GaN, defect pair of a Fe substitutional on Ga and a Be interstitial defect (Fe_{Ga}–Be_{i}), charge +1, spin 2, about Cs symmetry, nucleus: Ga with 4 N at 1.92 to 1.96 Å, 2.98 Å from the atom with the most spin, mean of 2 alike by hybrid DFT (HSE06) (remark: the isotropic part lacks core polarization) => ⁶⁹Ga A-tensor eigenvalue of least magnitude 7.79 MHz, ⁶⁹Ga A-tensor eigenvalue of intermediate magnitude 8.80 MHz, ⁶⁹Ga A-tensor eigenvalue of largest magnitude 10.8 MHz